First-principles data

[HSE06 hybrid DFT] PPt₆Y₂(0001) (R3̄m, no. 166), slab thickness = 5.7 Å (remark: doubtful: it includes the strain energy of another functional's geometry): surface energy σ = 1.03 J/m²
[MACE-MPA-0 (machine-learned potential)] EuAgP (P63/mmc), Sb substituting for P, 1 in 8: energy of substitution = 0.39 eV
[TASK] NaCl-type GaTe(110), slab thickness = 4.1 Å: electron work function = 4.77 eV
[r2SCAN meta-GGA] Zr2S3Se, P substituting for S (site 1 of 3) in a sheet, 1 in 18: unit-cell edge length a = 3.709 angstrom, b = 6.428 angstrom, vertical height h between the lowest and highest atoms = 3.135 angstrom, average distance from the dopant site to its 3 nearest neighbors = 2.546 angstrom, relative change in area per atom = -0.570 %
[HSE06 hybrid DFT] F₂IO₂Rb (Pca2₁, no. 29), neutral vacant F site (3-fold site), 24 atoms per supercell: mean outward relaxation of the nearest neighbours around the defect = 0.022 angstrom, displacement d_max of the most displaced host atom = 0.539 angstrom
[r2SCAN-L] SrCa5Pt3Li3 (Cm) (remark: doubtful: it includes the strain energy of another functional's geometry): E_f = -0.54 eV/atom
[r2SCAN+rVV10] BeP₄Si₂Zn (Ama2, no. 40) (remark: doubtful: the gap is so narrow that the bands may be crossed or inverted): computed band gap E_g = 0.05 eV
[r2SCAN meta-GGA] N₅TiVZr₃ (Imm2, no. 44) (remark: not the ground state): net spin moment = 0.23 μ_B/atom